Within r²SCAN, the (10-11) face of hexagonal Ti2MnFe3 [P63/mmc, No. 194] is found to have a workfunction of 3.5 eV.

The (001) surface of Fe5Co4Ge [C2/m] was studied in r²SCAN, where its workfunction equals 4.6 eV.

The (311) face of orthorhombic MnCo5 [Cmmm, No. 65] was studied in r²SCAN, where its workfunction equals 4.8 eV.

The (131) face of monoclinic Sc2TiN3 [C2/m, No. 12] was studied in r²SCAN, where its workfunction equals 2.4 eV.

Within r²SCAN, the (110) surface of Li2Nd3In4 [C2/m] is found to have a workfunction of 2.9 eV.

The (21-30) face of hexagonal MnAl2Si [P63/mmc, No. 194] was studied in r²SCAN, where its workfunction equals 4.4 eV.

The (001) face of orthorhombic ZrIrZn [Cmcm, No. 63] was studied in r²SCAN, where its workfunction equals 4.1 eV.

The (02-21) face of trigonal Ti3NbAl2 [P-3m1, No. 164] was studied in r²SCAN, where its workfunction equals 3.7 eV.

The (312) surface of Zr2Ir [I4/mcm] was studied in r²SCAN, where its workfunction equals 3.8 eV.

Within r²SCAN, the (100) surface of CaNiC2 [Amm2] (no spin) is found to have a workfunction of 1.8 eV.

The (112) face of orthorhombic Gd2Co2Al [Immm, No. 71] was studied in r²SCAN, where its workfunction equals 3.6 eV.

The (101) surface of Rh2InSi [Pmmn] was studied in r²SCAN, where its workfunction equals 4.6 eV.